Simulation summary

| formula | space group | method | result |
|---|---|---|---|
| calcium nickel rhodium germanide (Ca2NiRhGe2) | P-4m2 | r2SCAN meta-GGA | energy of formation -0.66 eV per atom |
| strontium yttrium telluride (Sr2Y3Te6) | C2/m | r²SCAN+rVV10 | states at Fermi level with spin-orbit coupling 0.29 per eV per atom |
| Rb2La2PaSe6 | C2/m | r²SCAN+rVV10 shifted to the HSE06 gap | refractive index at long wavelengths 2.14; electronic permittivity 4.57; refractive index at 589 nm 2.29; birefringence at long wavelengths 0.169; birefringence at 589 nm 0.277; onset of direct absorption at 1 per μm 2.22 eV |
| intermetallic Fe2AgAl3 | P4/mmm | r2SCAN meta-GGA | bulk modulus 117 GPa |
| SrCaMg | I4mm | r2SCAN meta-GGA | volume 39.3 Å³ per atom |
| C18H34N4NiO14 | P-1 | r²SCAN+rVV10 | theoretical least direct gap 2.98 eV |
| La3BiO6 | R-3 | r2SCAN meta-GGA | gap slope with pressure -1.9 meV/GPa; theoretical gap slope with log volume 0.23 eV; theoretical least direct gap slope with log volume -0.09 eV; hydrostatic bulk modulus 120 GPa |
| calcium chromium fluoride (CaCrF5) | C2/c | r²SCAN+U | mean electron mass 2.20 electron masses |
| KCuTeSe3 | P21/m | r²SCAN+rVV10 | states at the Fermi level per eV per atom of its element (Cu 3d) 0.27; states at the Fermi level per eV per atom of its element (Te 5s) 0.001; states at the Fermi level per eV per atom of its element (Te 5p) 0.11; states at the Fermi level per eV per atom of its element (Se 4p) 0.15 |
| Y3Ir2Cu | Pnma | r2SCAN meta-GGA | volume 21.5 Å³ per atom |
| intermetallic Y2MgAu2 | P4/mbm | r2SCAN meta-GGA | states at the Fermi level 0.95 per eV per atom |
| intermetallic MgZr5 | Cm | r2SCAN meta-GGA | theoretical band gap 0.00 eV |
| LaSc2Cu9 | P63/mmc | r2SCAN meta-GGA | volume 15.1 Å³ per atom |
| yttrium zirconium iron boride (YZrFe6B4) | Pmmm | r2SCAN meta-GGA | nearest neighbours (Fe–B) 2.11 Å; nearest neighbours (Zr–B) 2.76 Å; nearest neighbours (Y–B) 2.83 Å |
| intermetallic ZrRhAuZn | I-4m2 | r2SCAN meta-GGA | mean Bader charge (Zr) 1.70 e; mean Bader charge (Rh) -0.80 e; mean Bader charge (Au) -1.04 e; mean Bader charge (Zn) 0.14 e |
| Na5Ni2(CO3)2(PO4)2 | Pm | r²SCAN+U | mean Bader charge (Na) 0.89 e; mean Bader charge (Ni) 1.44 e; mean Bader charge (C) 2.38 e; mean Bader charge (P) 3.87 e; mean Bader charge (O) -1.42 e |